- romarchite (tin monoxide), complex of hydrogen at an interstitial site and an yttrium-for-tin substitution, charge 0, C4v symmetry: PBEsol at r²SCAN's lattice bond length H-Y (at the defect) 2.082 Å
- the aqueous equilibrium [As(OH)3] + C3H4O4 ⇌ [As(C3H3O4)(OH)2] + H2O, ligand, in any protonation state: malonate: r²SCAN-D4/SMD//B3LYP-D4 with no outer waters (remark: not checked against measurements, and ωB97M-V/SMD's mean absolute error on binding constants is 8.1 log units) log10 of the equilibrium constant at 25 °C -1.0
- otherwise H-terminated Si(110), reaction C2H2(g) → C2H2* (addition to dangling bonds; one C atom bonds to each site) at two top atoms that surface each other across a trough (bare Ge and bare Ge), 1.25 nm² cell: rev-vdW-DF2//r²SCAN+rVV10 (remark: r2SCAN+rVV10 missed its lab check on barriers; a lower path may exist) activation barrier (from the adsorbed state) 0.07 eV, transition-state energy (relative to the separated reactants) -0.07 eV, reverse barrier 2.06 eV, overall barrier (largest rise from any state to a later one) 0.07 eV
- perovskite-phase SrSnO$_{3}$, (001) film at +3% biaxial strain, space group Pnma: PBEsol (remark: not checked against measurements) calculated band gap 1.70 eV
- non-crystalline InGaZnO$_{4}$, O atom (of a hydroxyl; neighbours Zn at 1.96 Å (which has 4 O), Ga at 2.08 Å (5 O), Zn at 2.31 Å (5 O); H at 0.970 Å; 0.97 Å from the defect) at interstitial H (charge -1; as a hydroxyl; nearest metals Zn at 2.4 Å, Ga at 2.4 Å, Zn at 2.7 Å, In at 3.1 Å and In at 3.3 Å): LAK on r²SCAN geometries (remark: such values missed their lab check; a learned potential made the glass; metals trap two of the electrons, and in HSE06 such forms are almost never as stable as charge +1; includes a lasting rearrangement of the glass) quadrupole coupling C_Q of ¹⁷O -7.14 MHz, field-gradient asymmetry η 0.25
- uncoated TiN(100) substrate, ordered monolayer of the thiol C6H6S (R-SH → RS* + ½ H2, R = phenyl), 3.74 molecules per nm², 1 per cell: rev-vdW-DF2 (remark: this kind of calculation missed its lab check; such changes were mostly too negative) change in work function on coating 0.84 eV
- α-cristobalite SiO2(101) with 4.9 single silanols per nm², band of the O-H stretch of hydrogen-bonded OH bonded to Hf and Si (one mode per cell) at the reacting site before the step O-HfCl3* + NH3 → O-HfCl2(NH2)* + HCl (earlier: HfCl4 binds at O-H and loses Cl as HCl), 1.6 nm² cell: PBEsol (remark: not checked against measurements; rough, from few k-points) infrared intensity (per cell, summed over both in-plane directions) 920 km/mol
- the gas-phase dissociation AsH2Me → AsHMe + H: PBE0-D3(BJ)//ωB97X-D3(BJ) (remark: not checked against measurements) bond dissociation energy at 0 K 2.99 eV
- glassy ZrO$_{2}$, reaction Zr-O + HCl → Zr-Cl + H-O of one molecule with one Zr-O bond, at one 2 Å bond picked for a low transition state, with the attacked Zr bonded to 6 O, and the leaving O to 2 Zr at an angle of 146° to the bond: PBE0-D3(BJ) on r²SCAN+rVV10 geometries (remark: a learned potential made the glass; the molecule falls apart with next to no barrier; the attacked bond doesn't fully break) calculated gap of the cell at Γ (in the product) 5.84 eV
- isolated neutral Li–W atom pair, lowest electronic state found, relative to the separate atoms: scalar-relativistic Hartree-Fock (remark: not checked against measurements; lacks spin-orbit coupling, which matters here) interaction energy (0.7 Å apart) 127.0 eV, interaction energy (0.8 Å apart) 79.78 eV, interaction energy (0.9 Å apart) 51.12 eV, interaction energy (1 Å apart) 33.37 eV, interaction energy (1.1 Å apart) 22.43 eV, interaction energy (1.2 Å apart) 15.76 eV
- amorphous Ga-Zn oxide (Ga:Zn = 2:1), Zn atom (neighbours O at 1.95, 1.96, 2.03 and 2.46 Å; nearest metal Zn at 3.01 Å; 2.07 Å from the defect) at an O vacancy holding one H (charge 0; as H on metal; the missing O was bonded to 2 Ga and 2 Zn; nearest metals Ga at 1.9 Å, Zn at 2.1 Å, Ga at 2.1 Å, Zn at 3.2 Å and Ga at 3.2 Å): r2SCAN (remark: a learned potential made the glass; this form is never the stable one in HSE06) net s spin on the atom (in its PAW sphere) 0.012 electrons, net p spin on the atom (in its PAW sphere) 0.012 electrons, net d spin on the atom (in its PAW sphere) 0.006 electrons
- the gas-phase dissociation Hf(iPr)(OMe)3 → Hf(iPr)(OMe)2 + OCH3: PBE0-D3(BJ)//ωB97X-D3(BJ) (remark: not checked against measurements) bond dissociation energy at 0 K 5.18 eV
- CCN adsorbed on the Al/Ir-terminated IrAl(110) surface: r²SCAN+rVV10//rev-vdW-DF2 (remark: the same calculation in rev-vdW-DF2 missed its lab check) formation energy (against CH4(g), NH3(g) and H2(g)) 5.15 eV
- the reaction Rh(CO)2* → Rh(CO)* + CO* on Rh(211): harmonic transition-state theory on optB88-vdW//rev-vdW-DF2 (remark: the same calculation in rev-vdW-DF2 missed its lab check on barriers) log10 of the forward rate constant in s⁻¹ (200 °C) 10.5, log10 of the forward rate constant in s⁻¹ (300 °C) 10.9, log10 of the forward rate constant in s⁻¹ (400 °C) 11.1, log10 of the backward rate constant in s⁻¹ (300 °C, per site at unit coverages) 9.6
- Si–O bond cleavage in Si(OH)$_{3}$-OSiF$_{3}$ (a cluster model of SiO$_{2}$) by HF together with H$_{3}$O⁺ in aqueous solution, 3 further explicit waters, etchant at 1 mol/L, its parts already together, associative path: ωB97M-V/C-PCM//B3LYP-D4 (remark: this method missed its lab check) Gibbs energy of the reactant complex relative to the separated reactants (25 °C) 35.4 kJ/mol, Gibbs energy of the first transition state relative to the separated reactants (Si-F forms and H transfer, 25 °C) 57.7 kJ/mol, Gibbs energy of the intermediate relative to the separated reactants (adduct, 25 °C) 30.6 kJ/mol, Gibbs energy of the second transition state relative to the separated reactants (Si-O breaks and H transfer, 25 °C) 41.3 kJ/mol, Gibbs energy of the product complex relative to the separated reactants (25 °C) 21.1 kJ/mol
- H-passivated Si(100)-2×1 surface made up of H–Si–Si–H dimers, band of the Si-C stretch of CH2 bonded to C and Si (mixed with the skeletal bend at Si bonded to C, two Cl and Si; one mode per cell) at the reacting site after the step Si-H* + Si(nPr)Cl3 → Si-Si(nPr)Cl2* + HCl, 1.2 nm² cell: PBEsol (remark: the product may have lower forms) harmonic wavenumber 718 cm-1
- tetragonal CaRu$_{2}$P$_{2}$ (space group #139), r2SCAN structure: HSE06 + Boltzmann transport with a constant mean free path (remark: the same calculation in r2SCAN missed its lab check) apparent carrier density from the size of the mean Hall coefficient at 295 K 15.9 ×10²² cm⁻³, Hall mobility at 295 K per nm of mean free path 0.208 cm²/(V s)
- monoclinic hafnium oxide (space group #14), nitrogen at an interstitial site, net spin 1 μB at charge +2 and 0 μB at charge +1: r2SCAN (remark: such energies were too low in their lab check) vertical emission energy if radiative (electron capture at charge +2) 1.40 eV
- gas-phase dissociative ionization e⁻ + GeH3(iBu) → GeH2(iBu) + H⁺ + 2 e⁻: r²SCAN-D4//ωB97X-D3(BJ) (remark: not checked against measurements) thermochemical threshold energy at 0 K 17.06 eV
- the aqueous equilibrium [Al(H2O)6]³⁺ + CHO2⁻ ⇌ [Al(CHO2)(H2O)5]²⁺ + H2O, ligand, in any protonation state: formate: r²SCAN-D4/SMD//B3LYP-D4 with no outer waters (remark: the same calculation in ωB97M-V/SMD missed its lab check; the method's mean absolute error on like measurements is 8.8 log units) log10 of the binding constant at 25 °C 11.9
- electron-induced heterolytic cleavage WFCl$_{2}$ → WFCl⁺ + Cl⁻ in the gas phase: ωB97M-V//ωB97X-D3(BJ) (remark: not checked against measurements) thermochemical threshold energy at 0 K 8.97 eV
- the reaction CH3NH2* → CH3NH* + H* on Mo/N-terminated β-Mo2N(001): optB88-vdW//rev-vdW-DF2 (remark: the same calculation in rev-vdW-DF2 missed its lab check) activation barrier from the adsorbed reactant 1.09 eV, energy of the transition state relative to the gas-phase reactant -0.42 eV
- H$_{2}$ on fluorinated β-phase Ga$_{2}$O$_{3}$(010) with terminal and bridging F densities of 2.9 and 8.7 nm⁻², coverage 0.73 per nm², intact: RPBE-D3//r²SCAN+rVV10 (remark: not checked against measurements; the surface is metastable, as it has a lower form) adsorption energy (negative if bound) -0.12 eV
- tetragonal HfGeTe (space group #129), r2SCAN structure: PBEsol mean Fermi velocity 7.55 ×10⁵ m/s
- loss of one H atom from adsorbed CH$_{3}$N(CH)CH$_{2}$ to the Mo(110) surface, leaving CH$_{3}$N(C)CH$_{2}$* and H*: rev-vdW-DF2 C-H distance in the transition state (breaking bond) 1.66 Å, magnitude of the transition state's imaginary frequency (rigid slab) 838 cm-1, net Bader charge on the adsorbate in the transition state -1.18 e, zero-point correction to the forward barrier -0.12 eV
- tetragonal (P42/nmc) ZrO2 with Ce on 12.5% of the cation sites, with the dopants filling adjacent cation planes in turn, normal to the polar phase's b axis, stress-free, Zr28Ce4O64 cell: PBEsol (remark: not checked against measurements) mean optical permittivity 5.89
- α-alumina, phosphorus-for-oxygen substitution, in its lowest form at each charge: r2SCAN (remark: not checked against measurements) lowest principal value of the elastic dipole (positive if it expands the crystal) (charge -1, Fermi level at the valence band top) 19.9 eV, middle principal value of the elastic dipole (positive if it expands the crystal) (charge -1, Fermi level at the valence band top) 32.7 eV, highest principal value of the elastic dipole (positive if it expands the crystal) (charge -1, Fermi level at the valence band top) 41.4 eV
- polar o-phase (Pca21) HfO$_{2}$ containing uncompensated O vacancies at a site concentration of 1.56%, stress-free, Hf32O63 cell, uniform polarization reversal with the polar and spacer layers swapping roles: LDA (remark: the same calculation in r2SCAN+rVV10 missed its lab check; another path to the same state is lower; real films switch at far lower fields) intrinsic coercive field from the path's steepest slope (forward) 23.0 MV/cm, intrinsic coercive field from the path's steepest slope (backward) 22.3 MV/cm
- RhIn3 (space group P42/mnm), r2SCAN structure: LAK + Boltzmann transport with a constant relaxation time (remark: the same calculation in r2SCAN missed its lab check on Hall coefficients for a constant mean free path; a component's sign depends on the scattering that is assumed) ordinary weak-field Hall coefficient at 295 K (negative if electron-like) (field along a) -3.92 ×10⁻¹⁰ m³/C, ordinary weak-field Hall coefficient at 295 K (negative if electron-like) (field along c) -20.2 ×10⁻¹⁰ m³/C, ordinary weak-field Hall coefficient at 295 K (negative if electron-like) (averaged over directions) -9.34 ×10⁻¹⁰ m³/C
- cubic iridium (Ir) (space group #225), Au_Ir at the (111) intrinsic stacking fault: r2SCAN (remark: this method missed its lab check) change in the fault energy per 1% of sites (estimated for a dilute random solution) -6.5 mJ/m²
- reaction AlBr$_{2}$(g) + e⁻ → AlBr⁻(g) + Br(g): PBE0-D3(BJ)//ωB97X-D3(BJ) (remark: not checked against measurements) thermochemical threshold energy at 0 K 2.10 eV
- the gas-phase dissociative electron attachment e⁻ + Htriaz → (CH3)2CHNNNH + iPr⁻, parent molecule: 1,3-diisopropyltriazene: r²SCAN-D4//ωB97X-D3(BJ) (remark: not checked against measurements) thermochemical threshold energy at 0 K 3.18 eV